Calculated properties

At the RPBE level, Co at the Σ13 (431)[-111] symmetric tilt grain boundary in fcc Cu (one solute atom per 0.98 nm²) (remark: only its sign in r2SCAN was checked against measurements) shows a Rice-Wang change in the work of separation per solute atom (negative if embrittling) (solute left where the cleavage finds it) of 0.26 eV.
According to r²SCAN, solute Re at a Σ = 3 (110) twist boundary in BCC Mo (one solute atom per 0.84 nm²) (remark: only its sign was checked against measurements) has a Rice-Wang change in the work of separation per solute atom (negative if embrittling) (solute at its most stable site on either fracture surface) of 0.14 eV and a change in the work of separation per area (solute at its most stable site on either fracture surface) of 0.03 J/m².
At the r²SCAN level, Zr at the (10-12)[1-210] symmetric tilt grain boundary of hcp Ru (one solute atom per 0.69 nm²) (remark: only its sign was checked against measurements) shows a Rice-Wang change in the work of separation per solute atom (negative if embrittling) (solute left where the cleavage finds it) of -0.21 eV and a change in the work of separation per area (solute left where the cleavage finds it) of -0.05 J/m².